Computed values

Within HSE06 on r²SCAN geometries, an O atom (bonded to 2 In, 1 Ga and 1 Zn; 2.73 Å from the defect) at an O vacancy holding two H (charge 0; as two H on metals; the missing O was bonded to 2 In and 1 Ga; nearest metals Ga at 1.9 Å, In at 2.0 Å, In at 2.5 Å, Zn at 3.1 Å and Ga at 3.4 Å) in melt-quenched amorphous InGaZnO4 (quench rate 3 K/ps) (remark: such values missed their lab check; a learned potential made the glass) is found to have a quadrupole coupling C_Q of ¹⁷O of 3.14 MHz.

An O atom (bonded to 2 Ga and 1 Zn; 2.39 Å from the defect) at interstitial H (charge -1; as a hydroxyl; nearest metals Zn at 2.5 Å, In at 2.8 Å, In at 2.8 Å, Ga at 3.0 Å and Ga at 3.1 Å) in amorphous In-Ga-Zn-O (In:Ga:Zn = 4:1:1) was studied in HSE06 on r²SCAN geometries (remark: such values missed their lab check; a learned potential made the glass; it may ionize in a larger cell; metals trap two of the electrons, and in HSE06 such forms are almost never as stable as charge +1; the sign means little, as η is near 1), where its quadrupole coupling C_Q of ¹⁷O equals 5.05 MHz.

An O atom (bonded to 3 In; 2.67 Å from the defect) at interstitial H (charge -1; as H on metal; nearest metals In at 1.8 Å, In at 2.0 Å, Ga at 3.2 Å, In at 3.3 Å and Zn at 3.5 Å) in amorphous In-Ga-Zn oxide (In:Ga:Zn = 10:1:1) was studied in HSE06 on r²SCAN geometries (remark: such values missed their lab check; a learned potential made the glass; usually not the lowest form at this charge), where its quadrupole coupling C_Q of ¹⁷O equals 4.81 MHz.

An O atom (bonded to 2 In and 2 Zn at 1.95 to 2.27 Å) in amorphous In-Zn oxide (In:Zn = 1:3) (defect-free, quenched sample 1) was studied in DFT (r2SCAN) (remark: such values missed their lab check; a learned potential made the glass), where its quadrupole coupling C_Q of ¹⁷O equals -2.53 MHz and its field-gradient asymmetry η equals 0.70.

An O atom (bonded to 2 In and 2 Zn at 1.96 to 2.18 Å) in amorphous In-Ga-Zn-O (In:Ga:Zn = 5:1:3) (pristine structure from quench run 1) was studied in HSE06 on r²SCAN geometries (remark: such values missed their lab check; a learned potential made the glass), where its quadrupole coupling C_Q of ¹⁷O equals -2.44 MHz.

An O atom (bonded to 2 In and 2 Zn; 3.23 Å from the defect) at an O vacancy (charge +2; the missing O was bonded to 2 In and 2 Zn; nearest metals In at 2.5 Å, Zn at 2.6 Å, Zn at 2.6 Å, Zn at 2.6 Å and In at 2.7 Å) in amorphous In-Ga-Zn-O (In:Ga:Zn = 5:1:6) was studied in DFT (r2SCAN) (remark: such values missed their lab check; a learned potential made the glass), where its quadrupole coupling C_Q of ¹⁷O equals 3.46 MHz and its field-gradient asymmetry η equals 0.64.